Calculated properties

CaMnRuSi₂ (#119) | BEEF-vdW | total magnetic moment per atom: 0.49 μB/atom
Fe2Co2Ge (R-3m), (0001) surface, 8.2 Å film | HSE06 | total magnetic moment per atom: 1.95 μB/atom
monoclinic FeAsO4 (P21/c), (001) surface, 11.0 Å film | vdW-DF (remark: not the ground state) | total magnetic moment per atom: 0.72 μB/atom
FeSb₂F₈ (#12) | r²SCAN+rVV10 | total magnetic moment per atom: 0.36 μB/atom
VTe5 (Cmcm) | HSE06+D3(BJ) | total magnetic moment per atom: 0.17 μB/atom
Mn₅FeCo₆ (#65), (010) surface, 11.9 Å film | r2SCAN | total magnetic moment per atom: 2.39 μB/atom
Ca₅MnP₄ (#8), (010) surface, 4.0 Å film | HSE12s (remark: not the ground state) | total magnetic moment per atom: 0.50 μB/atom
Gd₂Au₂Sn (#127) | r2SCAN | total magnetic moment per atom: 2.90 μB/atom
Y₃MnAl₃Ge₂ (#189), (101̄0) surface, 6.0 Å film | HSE06 (remark: not the ground state) | total magnetic moment per atom: 0.43 μB/atom
PrRh₂Si₂ (#139), (100) surface, 4.0 Å film | PBEsol+U | total magnetic moment per atom: 0.43 μB/atom
Cr₂Ni₅Rh (#139) | PBEsol | total magnetic moment per atom: 0.44 μB/atom
SrFe2O6 (P-31m) | r²SCAN+rVV10 | total magnetic moment per atom: 0.67 μB/atom